Calculated properties

Task: estimate the HSE06+D3(BJ) result for Hf2Se4Te2Ti in C2/m, No. 12.
Answer: formation energy -1.2 eV per atom

Task: estimate the DFT (LDA) result for B5N3P2 in Imm2, No. 44 (remark: doubtful: it includes the strain energy of another functional's geometry).
Answer: formation energy -0.9 eV per atom

Q: What does PET-OMat-S (machine-learned potential) give for NbRu3TaW in Pm, No. 6?
A: The formation energy is -0.1 eV per atom.

Task: estimate the DFT-PBEsol result for CaIrO3-type GeMgO3.
Answer: formation energy -2.1 eV per atom
In the lab, GeMgO3 (phase not stated) shows a formation enthalpy of -1208.3 kJ/mol (298 K).

Q: What does PET-MAD-S 1.6 (machine-learned potential) give for ordered SnS0.25Se0.25Te0.5 in Pmm2, No. 25?
A: The formation energy is -0.3 eV per atom.

Q: What does DFT-HSE06 give for Ti6CoSe2 in P-62m (remark: doubtful: it includes the strain energy of another functional's geometry)?
A: The formation energy is -0.7 eV per atom.

Q: What does MACE-MPA-0 (machine-learned potential) give for Au7Cu in Fm-3m, No. 225?
A: The formation energy is 0.0 eV per atom.

Q: What does DFT-r2SCAN give for Cd4BeSeTe4 in R3m?
A: The formation energy is -0.5 eV per atom.

Task: estimate the vdW-DF-C09 result for Li2CdTi6C3 in Cm (remark: doubtful: it includes the strain energy of another functional's geometry).
Answer: formation energy -0.5 eV per atom

Q: What does MS0 give for SrCu4P2 in R-3m?
A: The formation energy is -0.4 eV per atom.

Task: estimate the DFT-r2SCAN result for AlBiO4 in Cmcm, No. 63.
Answer: formation energy -1.7 eV per atom

Q: What does DFT-r2SCAN give for Cl2Fr2I3Na3 in Cm, No. 8?
A: The formation energy is -1.8 eV per atom.

Q: What does AM05 give for CaNiPd in Imma, No. 74 (remark: doubtful: it includes the strain energy of another functional's geometry)?
A: The formation energy is -0.4 eV per atom.

Task: estimate the DFT-HSE06 result for As3CsMgZn3 in Pmm2, No. 25.
Answer: formation energy -0.5 eV per atom

Task: estimate the DFT (LDA) result for Zr2PdH2 in I4/mmm (remark: doubtful: it includes the strain energy of another functional's geometry).
Answer: formation energy -0.7 eV per atom

Q: What does DFT-PBEsol give for C2Hf3N in P-3m1, No. 164 (remark: doubtful: two programs disagree under PBEsol)?
A: The formation energy is -1.4 eV per atom.